Zn5S2SeTe2 in R3m, neutral Te vacancy (site 2 of 2), 40-atom cell, from the pure elements by r2SCAN+SOC (remark: doubtful: it includes the strain energy of another functional's geometry) → defect formation energy 3.05 eV
Zn2SeTe in R3m, No. 160, neutral V(Te) defect (site 1 of 4), 48-atom cell, from the pure elements by vdW-DF3-opt1 (remark: doubtful: it includes the strain energy of another functional's geometry) → defect formation energy 3.21 eV
PtBi2 in P-3m1, No. 164, neutral O(i) defect, 27-atom cell, Bi-rich by PBEsol → defect formation energy -0.67 eV
Rb2PbTe2 in Ibam, neutral Te vacancy, 30-atom cell, from the pure elements by r²SCAN → defect formation energy 2.38 eV
In2Al5P4As3 in R3m, No. 160, neutral V(As) defect (site 3 of 3), 42-atom cell, from the pure elements by PET-OMat-S (machine-learned potential) → defect formation energy 1.42 eV
CdO in P6_3mc, No. 186, neutral V(O) defect (site 1 of 2), 32-atom cell, O-rich by PBEsol → defect formation energy 2.43 eV
CaHf4S8 in R-3m, No. 166, neutral V(Hf) defect (site 2 of 2), 26-atom cell, from the pure elements by optB88-vdW (remark: doubtful: it includes the strain energy of another functional's geometry) → defect formation energy 5.58 eV
CaMg2Au2 in P4/mmm, No. 123, neutral Mg(Au) defect, 30-atom cell, from the pure elements by HSE06 (remark: doubtful: it includes the strain energy of another functional's geometry) → defect formation energy 1.41 eV
Sc8P3S4 in C2/m, No. 12, neutral V(S) defect (site 3 of 3), 30-atom cell, from the pure elements by r²SCAN → defect formation energy 4.68 eV
Zn3In2Ge3N8 in Pm, No. 6, neutral V(N) defect (site 6 of 8), 32-atom cell, from the pure elements by LDA (remark: doubtful: it includes the strain energy of another functional's geometry) → defect formation energy 2.29 eV
BaPtIn5 in P4/mmm, neutral Pt-on-In antisite (3-fold site), 28-atom cell, from the pure elements by r²SCAN → defect formation energy 0.48 eV
Ta5Ni4P4 in P-1, No. 2, neutral V(Ni) defect, 26-atom cell, from the pure elements by SevenNet-0 (machine-learned potential) → defect formation energy 0.60 eV
HfCr2Al5 in C2/m, neutral Hf-on-Al antisite (next to 8 Al and 4 Hf), 32-atom cell, from the pure elements by r2SCAN+SOC (remark: doubtful: it includes the strain energy of another functional's geometry) → defect formation energy 1.13 eV
In3GaAl4P8 in P3m1, No. 156, neutral V(P) defect (site 8 of 8), 48-atom cell, from the pure elements by PBEsol → defect formation energy 4.03 eV
Zn3GeSb4 in I-42m, No. 121, neutral V(Zn) defect (site 1 of 2), 32-atom cell, from the pure elements by r²SCAN → defect formation energy 1.62 eV
Y3RhGe3 in P-1, No. 2, neutral Ge(Rh) defect, 28-atom cell, from the pure elements by HSE06 (remark: doubtful: it includes the strain energy of another functional's geometry) → defect formation energy 1.91 eV
AlPS2Se2 in P222, No. 16, neutral V(Al) defect (next to 4 S), 24-atom cell, from the pure elements by HSE06+D3(BJ) (remark: doubtful: it includes the strain energy of another functional's geometry) → defect formation energy 5.46 eV
Mg3CdSn2O6 in Pm, No. 6, neutral Mg(i) defect, 24-atom cell, from the pure elements by rVV10 → defect formation energy -1.08 eV
CaPdNiAl5 in Imm2, No. 44, neutral V(Ni) defect, 32-atom cell, from the pure elements by r2SCAN+rVV10 (remark: doubtful: it includes the strain energy of another functional's geometry) → defect formation energy 2.02 eV
LiNi2P2 in I4/mmm, neutral P vacancy, 25-atom cell, from the pure elements by MS-PBEl (remark: doubtful: it includes the strain energy of another functional's geometry) → defect formation energy 2.50 eV
Sc6ReO12 in R-3, No. 148, neutral V(Sc) defect, 38-atom cell, from the pure elements by PBEsol (remark: doubtful: the cell isn't fully relaxed) → defect formation energy 9.48 eV
CdZnO2 in Cmmm, neutral O vacancy (next to 2 Zn), 32-atom cell, from the pure elements by PBEsol → defect formation energy 3.11 eV
Ba2Pt3CuGe4 in P-4m2, No. 115, neutral Ge(Pt) defect (5-fold site), 30-atom cell, from the pure elements by OFR2 (remark: doubtful: it includes the strain energy of another functional's geometry) → defect formation energy 0.82 eV
HgZn3S3Te in R3m, neutral S vacancy (site 1 of 3), 32-atom cell, from the pure elements by OFR2 (remark: doubtful: it includes the strain energy of another functional's geometry) → defect formation energy 2.09 eV